r²SCAN+rVV10 on rescaled PBEsol geometries run on WSi2, [3-31]-oriented step edge on the (110) face, C11b, no reconstruction, single-height step (remark: not checked against measurements; fitted to a few narrow terraces) finished: step interaction parameter A (E_int/L = A/w² for step length L and terrace width w) = 561 meV Å
HISS run on interstitial hydrogen near the interface of nitridated SiO2 on 4H-polytype SiC(11-20), 0.2 Å into the 4H-SiC from interface 1, bonded to 1 N at charge +1, bonded to 1 Si at charge -1 (remark: one site in one model; the same calculation in HSE06 missed its lab check) finished: +1/-1 trap level above the valence band edge of 4H-SiC = 3.01 eV
DFT-HSE06 run on baddeleyite-type HfO2, pair made of Al incorporated on the Hf sublattice and Ti incorporated on the Hf sublattice, charge 0, spin 1/2, about C1 symmetry, nucleus: Hf with 7 O at 2.04 to 2.26 Å, 3.65 Å from the atom with the most spin (remark: a lower, rearranged state exists) finished: atomic spin population (Voronoi partitioning) = -0.001 electrons, d-orbital spin population in the atom's PAW sphere = -0.001 electrons
rev-vdW-DF2 on r²SCAN+rVV10 geometries run on hydrogenated amorphous silicon carbide (a-SiC:H, 42 at.% H, Si40C44H60 cell), reaction Si-H + CH3OH → Si-OCH3 + H2 of one molecule with one Si-H bond, at one 1.49 Å Si–H bond selected for a low transition-state energy, attacked Si coordinated by 1 H and 3 C, leaving H by 1 Si (remark: barely checked against measurements; the glass is a bond-switching model; probably about 0.2 eV too low, to judge by coupled cluster on molecules) finished: ΔE‡ (relative to the separated gas molecule and glass) = 1.11 eV, energy barrier relative to the most stable pre-reaction complex at the bond = 1.47 eV
DFT-r2SCAN run on luzonite-type Ga0.75Al0.25As, Mn incorporated on the Ga sublattice, chemically ordered alloy finished: Bader charge on Mn for defect charge state q = 0 = 0.94 e, Bader charge on Mn for defect charge state q = -1 = 0.94 e
r²SCAN + T-matrix run on c-Si, substitutional Nb impurity, defect charge -1, spin magnetic moment 2 μB (remark: not checked against measurements; leaves out scattering by the defect's spin or reorientation) finished: ν_res, lowest resonant scattering frequency of phonons, sharp or broad, from phase shifts = 2.5 THz
DFT-r2SCAN run on amorphous oxide of In and Ga in the atomic ratio 1:2, Ga atom (bonded to 4 O; to 5 O without the defect; 2.22 Å from the defect) at an O vacancy (charge +2; the missing O was bonded to 2 In and 1 Ga; nearest metals Ga at 2.2 Å, In at 2.5 Å, Ga at 2.5 Å, In at 2.9 Å and In at 3.5 Å) (remark: such values missed their lab check; a learned potential made the glass) finished: C_Q (e²qQ/h) of ⁷¹Ga = 20.4 MHz, EFG tensor asymmetry = 0.80
r²SCAN ΔSCF on HSE06 geometries run on pseudomorphic Si0.5Ge0.5 on Si(001), Si atom (bonded to 2 Si at 2.33 Å and 2 Ge at 2.38 to 2.39 Å; 2.7 Å from the defect's centre; 7.8 Å into the Si0.5Ge0.5 from the interface) at interstitial H (charge -1; 7.5 Å into the Si0.5Ge0.5 from the interface) in a stack (remark: atoms' shifts narrowly missed their lab check; one small model of the interface; the frozen core made Si's shifts 12% too large in test molecules) finished: Si 2p binding energy shift with respect to the same atom without the defect = -0.42 eV
r²SCAN on r²SCAN+rVV10 geometries run on hydroxylated (010) face of beta-Ga2O3 bearing 5.8 terminal and 5.8 bridging OH groups per square nanometer, surface O atom (bonded to H and Ga, and to Al of the adsorbate; 0.2 Å below the adsorbate-free surface's top heavy atom; one of 2 alike) beside the adsorbed product of the step O-H* + AlMe2(OiPr) → O-AlMe(OiPr)* + CH4, θ = 0.73 nm⁻² (remark: the product may have lower forms) finished: ground-state q_Bader(O) = -1.34 e, final-state partial charge on O from Bader analysis, including the charge of the core hole = -0.89 e, difference between the highest and lowest initial-state O 1s shifts of like atoms = 0.25 eV
PBEsol with a finer k-mesh on r²SCAN+rVV10 geometries run on wurtzite-phase Al0.67Sc0.33N (0001) layer between two grounded Ti-terminated TiN (111) contacts, 8 cation planes thick, ordered alloy with zigzag chains of the rarer cation, rock-salt TiN strained to fit the film, single domain, with In in place of all the outermost cations at its top interface, at the bottom electrode (remark: the same calculation in r2SCAN+rVV10 missed its lab check; the electrode is strained by up to 5.6%; an interface reacted; includes any change in the interface's bonding) finished: ferroelectric modulation of the electron barrier height (polarisation away from minus towards the electrode) = -1.04 eV
ωB97X-D3(BJ) run on transition state of the gas-phase abstraction Ir(EtCp)(CO)2 + NH2 → Ir(cyclo[C(CHCH3)CHCHCHCH])(CO)2 + NH3, along the doublet reaction coordinate finished: absolute frequency of the imaginary mode = 1780 cm^-1, total Hirshfeld charge of the reactant 1 fragment = 0.09 e, total spin population on the atoms of the first reactant = 0.44
DFT-HSE06 run on hydrogen interstitial (H_i) in a-In-Sn-Zn-O with In:Sn:Zn = 4:1:1, EF at the CBM, referenced to ½H2 (remark: a learned potential made the glass; not checked against measurements) finished: standard deviation of the formation energy over sites, charge state +1 = 0.26 eV, site-to-site standard deviation of the defect formation energy (q = -1, hydride only for q = -1) = 0.34 eV
PBEsol ΔSCF on HSE06 geometries run on orthorhombic Hf0.5Zr0.5O2(100) slab supported on non-crystalline SiO2, O atom (bonded to 1 Si at 1.64 Å, 1 Zr at 2.18 Å and 1 Hf at 2.27 Å; 2.9 Å from the defect's centre; 0.1 Å into the orthorhombic Hf0.5Zr0.5O2 from the interface) at an O vacancy with added Cl (charge -1; 0.1 Å into the amorphous SiO2 from the interface) in a stack (remark: atoms' shifts narrowly missed their lab check; one small model of the interface; the alloy is an ordered stand-in; includes a wider rearrangement of the stack; atoms move off their sites) finished: O 1s binding energy shift with respect to the same atom without the defect = -2.07 eV, O 1s core-level shift in the initial-state approximation, with respect to the same atom in the absence of the defect = -1.68 eV, O 1s ΔBE, final-state part (with defect minus without, same atom) = -0.39 eV
RPBE run on dangling bond of Si3≡Si• type near the Si(001)/HfO2 interface, 0.7 Å into the Si from interface 2, the lower (001) face of Si against HfO2, total charge 0, reaction: Si-H + H′2 → Si-H′ + HH′ (remark: one path at one site in one model; the same calculation in HSE06 missed its lab check) finished: ETS − EIS = 1.78 eV, Ea,rev = 1.36 eV, reaction energy, ΔE = 0.42 eV
r²SCAN+rVV10 run on galena (PbS) in Fm-3m, no. 225, interstitial Ni atom (remark: a lower state may be missing) finished: number of unpaired spins in charge state +2 = 2, number of unpaired spins in charge state +1 = 1, number of unpaired spins in charge state 0 = 0.0, Ni site-projected magnetic moment inside the PAW augmentation sphere, defect charge +2 = 1.22 Bohr magnetons, Ni site-projected magnetic moment inside the PAW augmentation sphere, defect charge +1 = 0.77 Bohr magnetons
DFT-PBEsol run on polar Pca2₁ HfO2 containing Gd on 12.5% of cation sites together with compensating O-site vacancies on 3.12% of O sites, Hf28Gd4O62 SQS (one configuration), (111) film strained biaxially by 0%, collective polarization reversal, anions crossing the cation planes, Pbcm-mediated (remark: not checked against measurements) finished: transition-state energy for polarization switching, relative to the initial polar state = 176.8 meV per formula unit, total energy change on polarization reversal with the dopant configuration frozen = 24.0 meV per formula unit, Psp (half the switching charge along c) = 69.4 μC/cm2
PBEsol on r²SCAN geometries run on Pd2Si in P-62m, no. 189, Cr incorporated on the Si sublattice, lowest-energy inequivalent site (remark: not checked against measurements) finished: Cr impurity formation energy, referenced to bulk Cr and bulk Si = 2.98 eV
RPBE//rev-vdW-DF2 run on surface step NH3* + O* → NH2* + OH* on the (111) face of platinum (remark: not checked against measurements) finished: reaction energy for separately adsorbed reactants and products = 0.64 eV
DFT-r2SCAN run on amorphous oxide of In and Zn in the atomic ratio 1:2, O atom (bonded to 1 In and 3 Zn at 1.91 to 2.35 Å), defect-free, melt-quenched sample 4 (remark: such values missed their lab check; a learned potential made the glass) finished: ¹⁷O quadrupole coupling C_Q (eQV_zz/h) = 4.87 MHz, EFG tensor asymmetry = 0.45
PBEsol on HSE06 geometries run on HfZrO4 in Pc, W on Hf's site next to Y on Hf's site, polar orthorhombic phase, Hf and Zr in alternate (001) planes, charge -1, spin 1, about C1 symmetry, nucleus: Zr with 7 O at 2.05 to 2.24 Å, 3.43 Å from the atom with the most spin (remark: hardly checked against measurements for such a metal; the isotropic part lacks core polarization) finished: ⁹¹Zr anisotropic hyperfine coupling constant b (A∥ = a + 2b) = -0.36 MHz
DFT-HSE06 run on fluorite CaF2, pair made of La incorporated on the Ca sublattice and Na incorporated on the Ca sublattice, lowest-energy configuration for each charge state (remark: the supercell may bias an open shell's anisotropy; not checked against measurements) finished: lowest principal value of the force dipole tensor at defect charge q = +1, Fermi level at the top of the valence band (positive when it dilates the crystal) = 4.1 eV, intermediate principal component of the defect elastic dipole in charge state +1, Fermi energy at the valence-band maximum, positive for a defect that expands the host = 7.9 eV, highest principal component of the elastic dipole tensor, P_max (charge state +1, Fermi level at the valence band maximum, positive for expansion of the host) = 8.1 eV
DFT-r2SCAN run on zinc-blende InP, pair made of Be incorporated on the In sublattice and N incorporated on the P sublattice, charge +2, Cs symmetry, local vibrational mode: the 2nd highest of 9 found about its light atoms finished: isotopic shift in harmonic frequency on replacing the defect's ¹⁴N with ¹⁵N = -7.6 cm^-1
RPBE//rev-vdW-DF2 run on Ru(C2H5)Cp(CO)2 adsorbed on Ru(0001) precovered with 7.5 O per nm², surface cell area 1.59 nm² (remark: the same calculation in rev-vdW-DF2 missed its lab check on clean surfaces; an adsorbed state may be short-lived) finished: adsorption energy, with more negative values meaning stronger binding = 0.30 eV, adsorption energy difference from the bare surface (positive if weaker) = 0.65 eV
DFT-PBEsol run on cluster of 6 Nb atoms on Cu(100), lowest-energy structure found, unreacted with the surface (remark: the same calculation in r2SCAN+rVV10 missed its lab check) finished: binding energy per atom relative to isolated adatoms (positive = bound) = 2.06 eV, single-atom removal energy, referenced to an isolated adatom on the surface = 2.91 eV, per-atom energy with the bulk metal as zero = 1.24 eV, fragmentation energy, N → 4 + 2 atoms, both fragments adsorbed = 1.76 eV, fragmentation energy, N → 3 + 3 atoms, both fragments adsorbed = 2.68 eV